First-principles data

Crystal  Symmetry  System  Functional  Remark  Result
ruthenium monoaluminide  Pm-3m  Pd diffusion via vacancies, starting from Pd on Al's site and a vacancy of Al, whose lowest pair has Pd moved to Ru's site  DFT (r2SCAN)  a structure wasn't relaxed in its final electronic state  Bader charge on Pd in the most stable configuration -1.30 e; magnetic moment of Pd in the lowest-energy state 0.03 Bohr magnetons; relaxation volume Ω_rel of the lowest-energy state -2.0 Å3; shortest Pd-Al distance in the lowest-energy state 2.59 Å; shortest Pd-Ru distance in the lowest-energy state 2.71 Å
amorphous MoN with one added Pd atom  -  relaxed from the largest voids, mean over sites  DFT (r2SCAN)  a learned potential made the glass  Bader charge of Pd at the transition state of the easiest hop 0.06 e; atoms-in-molecules (AIM) volume of Pd at the saddle of the easiest diffusion jump 15.9 Å3; magnetic moment of Pd at the saddle point of the lowest-barrier hop 0 Bohr magnetons; nearest-neighbor distance of Pd at the saddle point of the lowest-barrier hop 2.06 Å
ruthenium monosilicide  Pm-3m  Pd diffusion via vacancies, on Ru's site, paired with a vacancy of Ru  DFT (r2SCAN)  -  Bader charge on Pd in the most stable configuration -0.72 e; magnetic moment of Pd in the lowest-energy state 0 Bohr magnetons; relaxation volume Ω_rel of the lowest-energy state -1.9 Å3; shortest Pd-Si distance in the lowest-energy state 2.57 Å; shortest Pd-Ru distance in the lowest-energy state 2.88 Å
cobalt disilicide  Fm-3m  added Pd atom, having taken the site of one Co, which it pushed off  DFT (r2SCAN)  -  partial charge on palladium from Bader analysis -1.48 e; local magnetic moment on Pd 0 Bohr magnetons; relaxation volume ΔV_rel 11.0 Å3; closest Pd-Si contact 2.44 Å